MgO (magnesium monoxide), substitutional Hf impurity at the Mg site (HfMg), M_tot = 0 μ_B at q = +2, M_tot = 1 μ_B at q = +1; DFT (r2SCAN) (remark: from an extrapolated curve; such barriers missed their lab check, and real ones can be far lower); classical electron capture barrier at charge +2 from the configuration coordinate diagram 0.03 eV; Marcus electron-capture barrier, q = +2 0.03 eV; Marcus barrier for hole capture in charge state +1 2.43 eV
3C-SiC [F-43m], Au on Si's site, net spin 2 μB at charge +1 and 3 μB at charge 0; DD-r²SCAN (remark: from an extrapolated curve; such barriers missed their lab check, and real ones can be far lower); ΔEb for hole capture, q = 0 (classical, from potential energy curves along the configuration coordinate) 0.25 eV
AlN (aluminium nitride), H interstitial complexed with a substitutional Sc impurity at the Al site (Hᵢ–Sc_Al), M_tot = 0 μ_B at q = +1, M_tot = 1 μ_B at q = 0, metastable state at q = +1; DFT (r2SCAN) (remark: one charge is never the lowest (negative U); one vibration describes it poorly; such barriers missed their lab check, and real ones can be far lower); ΔEb for hole capture, q = 0 (classical, from potential energy curves along the configuration coordinate) 0.00 eV
GaAs (gallium monoarsenide), missing As atom complexed with a substitutional Be impurity at the Ga site (VAs–BeGa), M_tot = 1 μ_B at q = -1, M_tot = 0 μ_B at q = -2; DFT (r2SCAN) (remark: one charge is never the lowest (negative U); the pair isn't bound at some charges; one vibration describes it poorly; such barriers missed their lab check, and real ones can be far lower); classical electron capture barrier at charge -1 from the configuration coordinate diagram 0.09 eV; Marcus electron-capture barrier, q = -1 0.06 eV; Marcus barrier for hole capture in charge state -2 0.13 eV
zinc-blende Si₀.₅Ge₀.₅, substitutional Ag impurity at the Si site (AgSi), chemically ordered alloy, total spin moment of 2 μ_B in the +1 charge state and 1 μ_B in the 0 charge state; hybrid DFT (HSE06) (remark: the spin is unsure; from an extrapolated curve; such barriers missed their lab check, and real ones can be far lower); ΔEb for hole capture, q = 0 (classical, from potential energy curves along the configuration coordinate) 0.08 eV
anatase titanium(IV) oxide, missing Ti atom (VTi), M_tot = 2 μ_B at q = 0, M_tot = 1 μ_B at q = -1, metastable state at q = -1; HISS (remark: one charge is never the lowest (negative U); such barriers missed their lab check, and real ones can be far lower); classical electron capture barrier at charge 0 from the configuration coordinate diagram 0.01 eV; Marcus electron-capture barrier, q = 0 0.00 eV
β-trisilicon tetranitride, Ta interstitial (Taᵢ), M_tot = 1 μ_B at q = 0, M_tot = 0 μ_B at q = -1, metastable state at q = -1; DFT (r2SCAN) (remark: one charge is never the lowest (negative U); such barriers missed their lab check, and real ones can be far lower); classical electron capture barrier at charge 0 from the configuration coordinate diagram 0.00 eV; Marcus electron-capture barrier, q = 0 0.00 eV
ZnO (zinc monoxide), missing O atom complexed with a substitutional Ag impurity at the Zn site (VO–AgZn), M_tot = 1 μ_B at q = +2, M_tot = 0 μ_B at q = +1; HISS (remark: such barriers missed their lab check, and real ones can be far lower); classical electron capture barrier at charge +2 from the configuration coordinate diagram 1.49 eV; Marcus electron-capture barrier, q = +2 0.85 eV; ΔEb for hole capture, q = +1 (classical, from potential energy curves along the configuration coordinate) 0.04 eV; Marcus barrier for hole capture in charge state +1 0.04 eV
InGaZnO₄ (indium gallium zinc oxide) [P2/m], substitutional W impurity at the In site complexed with a substitutional Sn impurity at the In site (WIn–SnIn), ordered cation sublattice, on the In site of 6 O neighbours (2.19 Å mean bond length) and the In site of 6 O neighbours (2.19 Å mean bond length), net spin 1 μB at +3, 2 μB at +2, in a metastable state at +2; DFT (r2SCAN) (remark: the pair isn't bound at some charges; from an extrapolated curve; such barriers missed their lab check, and real ones can be far lower); classical electron capture barrier at charge +3 from the configuration coordinate diagram 0.11 eV; Marcus electron-capture barrier, q = +3 0.11 eV; Marcus barrier for hole capture in charge state +2 0.16 eV
GaN (gallium mononitride), substitutional P impurity at the N site complexed with a substitutional Ca impurity at the Ga site (PN–CaGa), M_tot = 1 μ_B at q = +2, M_tot = 0 μ_B at q = +1, metastable state at q = +2; DD-r²SCAN (remark: it has rearranged away from the named sites; one charge is never the lowest (negative U); such barriers missed their lab check, and real ones can be far lower); classical electron capture barrier at charge +2 from the configuration coordinate diagram 1.58 eV; ΔEb for hole capture, q = +1 (classical, from potential energy curves along the configuration coordinate) 0.05 eV; Marcus barrier for hole capture in charge state +1 0.06 eV
zinc-blende ZnS [F-43m], Cu on Zn's site, net spin 1 μB at charge 0 and 0 μB at charge -1; HISS (remark: from an extrapolated curve; such barriers missed their lab check, and real ones can be far lower); ΔEb for hole capture, q = -1 (classical, from potential energy curves along the configuration coordinate) 0.87 eV
bixbyite diindium trioxide, H interstitial complexed with the F interstitial (Hᵢ–Fᵢ), M_tot = 1 μ_B at q = +1, M_tot = 0 μ_B at q = 0; DD-r²SCAN (remark: such barriers missed their lab check, and real ones can be far lower); classical electron capture barrier at charge +1 from the configuration coordinate diagram 0.44 eV
rhombohedral lanthanum aluminium oxide [R3̄c], missing La atom (VLa), M_tot = 4 μ_B at q = +1, M_tot = 3 μ_B at q = 0; HISS (remark: the spin is unsure; a real capture probably passes through an excited state; from an extrapolated curve; such barriers missed their lab check, and real ones can be far lower); ΔEb for hole capture, q = 0 (classical, from potential energy curves along the configuration coordinate) 0.07 eV; Marcus barrier for hole capture in charge state 0 0.07 eV
diamond cubic Si [Fd-3m], In on Si's site next to Sn on Si's site, net spin 1 μB at charge 0 and 0 μB at charge -1; hybrid DFT (HSE06) (remark: the pair isn't bound at some charges; from an extrapolated curve; such barriers missed their lab check, and real ones can be far lower); classical electron capture barrier at charge 0 from the configuration coordinate diagram 0.52 eV; ΔEb for hole capture, q = -1 (classical, from potential energy curves along the configuration coordinate) 0.15 eV
monoclinic zirconium(IV) oxide [P2₁/c], substitutional As impurity at the O site (AsO), O site with 4 Zr ligands, mean bond length 2.21 Å, net spin moment 0 μB when the charge is +3 and 1 μB when it is +2, metastable geometry at charge +2; hybrid DFT (HSE06) (remark: it has rearranged away from the named sites; one charge is never the lowest (negative U); from an extrapolated curve; such barriers missed their lab check, and real ones can be far lower); classical electron capture barrier at charge +3 from the configuration coordinate diagram 0.01 eV; Marcus electron-capture barrier, q = +3 0.00 eV
α-quartz SiO2 [P3221], P on Si's site next to interstitial H, net spin 0 μB at charge 0 and 1 μB at charge -1; DD-r²SCAN (remark: one charge is never the lowest (negative U); one vibration describes it poorly; from an extrapolated curve; such barriers missed their lab check, and real ones can be far lower); classical electron capture barrier at charge 0 from the configuration coordinate diagram 0.40 eV; Marcus electron-capture barrier, q = 0 0.28 eV
alpha-aluminum(III) oxide, interstitial Al (Alᵢ), M_tot = 1 μ_B at q = +2, M_tot = 0 μ_B at q = +1; DD-r²SCAN (remark: one charge is never the lowest (negative U); from an extrapolated curve; such barriers missed their lab check, and real ones can be far lower); classical electron capture barrier at charge +2 from the configuration coordinate diagram 0.08 eV
monoclinic hafnium(IV) oxide, substitutional Ta impurity at the Hf site complexed with a substitutional N impurity at the O site (TaHf–NO), O site with 4 Hf ligands, mean bond length 2.20 Å, net spin moment 0 μB when the charge is 0 and 1 μB when it is -1; DFT (r2SCAN) (remark: from an extrapolated curve; such barriers missed their lab check, and real ones can be far lower); classical electron capture barrier at charge 0 from the configuration coordinate diagram 0.06 eV; Marcus electron-capture barrier, q = 0 0.06 eV
Ge (germanium), substitutional W (WGe), M_tot = 2 μ_B at q = 0, M_tot = 1 μ_B at q = -1; DD-r²SCAN (remark: the spin is unsure; such barriers missed their lab check, and real ones can be far lower); classical electron capture barrier at charge 0 from the configuration coordinate diagram 0.01 eV; Marcus electron-capture barrier, q = 0 0.01 eV; ΔEb for hole capture, q = -1 (classical, from potential energy curves along the configuration coordinate) 2.19 eV; Marcus barrier for hole capture in charge state -1 1.72 eV
c-boron nitride, missing N atom (VN), M_tot = 1 μ_B at q = +2, M_tot = 0 μ_B at q = +1; DFT (r2SCAN) (remark: such barriers missed their lab check, and real ones can be far lower); ΔEb for hole capture, q = +1 (classical, from potential energy curves along the configuration coordinate) 0.20 eV; Marcus barrier for hole capture in charge state +1 0.19 eV
hexagonal La2O3 [P-3m1], vanadium (V, which isn't a vacancy) on La's site, net spin 3 μB at charge -1 and 4 μB at charge -2, in a metastable form at charge -1; DD-r²SCAN (remark: it has rearranged away from the named sites; a real capture probably passes through an excited state; such barriers missed their lab check, and real ones can be far lower); classical electron capture barrier at charge -1 from the configuration coordinate diagram 0.02 eV; Marcus electron-capture barrier, q = -1 0.03 eV
C (carbon) [Fd3̄m], substitutional Zr (ZrC), M_tot = 1 μ_B at q = +1, M_tot = 0 μ_B at q = 0; HISS (remark: from an extrapolated curve; such barriers missed their lab check, and real ones can be far lower); ΔEb for hole capture, q = 0 (classical, from potential energy curves along the configuration coordinate) 0.19 eV
cubic yttrium sesquioxide [Ia3̄], substitutional Sn impurity at the Y site (SnY), Y site with 6 O ligands, mean bond length 2.28 Å, net spin moment 1 μB when the charge is 0 and 0 μB when it is -1; DD-r²SCAN (remark: one charge is never the lowest (negative U); the host also self-traps holes; such barriers missed their lab check, and real ones can be far lower); ΔEb for hole capture, q = -1 (classical, from potential energy curves along the configuration coordinate) 1.90 eV; Marcus barrier for hole capture in charge state -1 1.40 eV
zinc-blende ZnSe [F-43m], As on Se's site, net spin 0 μB at charge +1 and 1 μB at charge 0; DD-r²SCAN (remark: one vibration describes it poorly; from an extrapolated curve; such barriers missed their lab check, and real ones can be far lower); classical electron capture barrier at charge +1 from the configuration coordinate diagram 0.00 eV; ΔEb for hole capture, q = 0 (classical, from potential energy curves along the configuration coordinate) 0.09 eV
rutile SnO2 [P42/mnm], C on O's site, net spin 1 μB at charge +5 and 0 μB at charge +4, in a metastable form at charge +5; DFT (r2SCAN) (remark: it has rearranged away from the named sites; one charge is never the lowest (negative U); the same atoms are lower as another defect; an unsure charge correction; one charge would lose its carrier to a band; such barriers missed their lab check, and real ones can be far lower); ΔEb for hole capture, q = +4 (classical, from potential energy curves along the configuration coordinate) 0.47 eV
beta-gallium sesquioxide [C2/m], substitutional Zn impurity at the Ga site (ZnGa), Ga site with 4 O ligands, mean bond length 1.84 Å, net spin moment 2 μB when the charge is +1 and 1 μB when it is 0, metastable geometry at charge 0; DD-r²SCAN (remark: from an extrapolated curve; such barriers missed their lab check, and real ones can be far lower); classical electron capture barrier at charge +1 from the configuration coordinate diagram 1.10 eV
ordered Hf₀.₅Zr₀.₅O₂ [Pc], substitutional Ge impurity at the Hf site (GeHf), M_tot = 1 μ_B at q = +1, M_tot = 0 μ_B at q = 0; hybrid DFT (HSE06) (remark: the host also self-traps holes; from an extrapolated curve; such barriers missed their lab check, and real ones can be far lower); ΔEb for hole capture, q = 0 (classical, from potential energy curves along the configuration coordinate) 0.07 eV; Marcus barrier for hole capture in charge state 0 0.08 eV
CdTe (cadmium(II) telluride), substitutional Au impurity at the Cd site (AuCd), M_tot = 1 μ_B at q = 0, M_tot = 0 μ_B at q = -1; HISS (remark: from an extrapolated curve; such barriers missed their lab check, and real ones can be far lower); ΔEb for hole capture, q = -1 (classical, from potential energy curves along the configuration coordinate) 0.13 eV
ZrSiO₄ (zirconium(IV) silicate) [I4₁/amd], substitutional N impurity at the O site (NO), M_tot = 1 μ_B at q = +4, M_tot = 2 μ_B at q = +3; DD-r²SCAN (remark: it has rearranged away from the named sites; the same atoms are lower as another defect; one charge is never the lowest (negative U); one vibration describes it poorly; from an extrapolated curve; such barriers missed their lab check, and real ones can be far lower); ΔEb for hole capture, q = +3 (classical, from potential energy curves along the configuration coordinate) 0.46 eV
Si₂N₂O (disilicon dinitride oxide) [Cmc2₁], substitutional P impurity at the Si site (PSi), M_tot = 0 μ_B at q = +1, M_tot = 1 μ_B at q = 0; hybrid DFT (HSE06) (remark: one charge is never the lowest (negative U); from an extrapolated curve; such barriers missed their lab check, and real ones can be far lower); classical electron capture barrier at charge +1 from the configuration coordinate diagram 0.17 eV; Marcus electron-capture barrier, q = +1 0.18 eV; Marcus barrier for hole capture in charge state 0 0.77 eV